compound & space group & case & functional & remark & result \\
\hline
MoWS$_{4}$ & - & isolated sheet, uniaxial ΔL/L$_{0}$ = +0.75% along the in-plane direction orthogonal to a shortest lattice vector & DFT (PBEsol) & - & harmonic mean of the directional hole effective masses 0.481 m0; energy relative to the unstrained structure 0.632 meV per atom; uniaxial stress as force per unit width (positive for tension) 1.034 N/m \\
alpha-quartz SiO$_{2}$ & No. 154 & (0001) biaxial strain, ε = -2.4% & DFT (r2SCAN) & doubtful & harmonic mean of the directional hole effective masses 3.456 m0 \\
VTaO$_{5}$ & No. 6 & under 3 GPa & DFT (PBE) & - & harmonic mean of the directional hole effective masses 1.914 m0 \\
NaFeSn2O6 & C2/c & +0.8% biaxial strain in the (001) plane & DFT (r2SCAN) & not the ground state; doubtful & harmonic mean of the directional hole effective masses 3.050 m0 \\